DFT results

When GeW2O6 (P21/m, #11) is calculated with r²SCAN+rVV10, the density is 6.92 g/cm^3, the decomposition energy (negative if stable) is 55 meV/atom, the cohesive energy Ec is 6.26 eV/atom and the D(EF) is 0.09 per eV per atom.

When BaCu4N2 (P1, #1) is calculated with r2SCAN meta-GGA, the density is 6.40 g/cm^3, the decomposition energy (negative if stable) is 147 meV/atom, the cohesive energy Ec is 4.03 eV/atom and the D(EF) is 0.34 per eV per atom.

When GaSi3N5 (C2/m) is calculated with r2SCAN meta-GGA, the density is 3.69 g/cm^3 and the cohesive energy Ec is 5.58 eV/atom.

We ran r²SCAN+rVV10 on Bi2PdHfO6 (P1, #1) and found that its density is 9.13 g/cm^3, its decomposition energy (negative if stable) is 85 meV/atom and its cohesive energy Ec is 5.21 eV/atom.

When TiGeO2 (Pmma, #51) is calculated with r²SCAN+U, the density is 4.51 g/cm^3, the decomposition energy (negative if stable) is 186 meV/atom and the D(EF) is 0.18 per eV per atom.

When TcClF3 (Pc, #7) is calculated with r²SCAN+rVV10, the density is 3.78 g/cm^3, the decomposition energy (negative if stable) is 102 meV/atom and the cohesive energy Ec is 4.07 eV/atom.

When LuNbO3 (Ima2) is calculated with r2SCAN meta-GGA, the density is 8.61 g/cm^3, the decomposition energy (negative if stable) is -44 meV/atom and the cohesive energy Ec is 7.15 eV/atom.

We ran r2SCAN meta-GGA on Sr2AlOsO6 (Fm-3m, #225) and found that its density is 7.06 g/cm^3, its decomposition energy (negative if stable) is -49 meV/atom and its cohesive energy Ec is 5.86 eV/atom.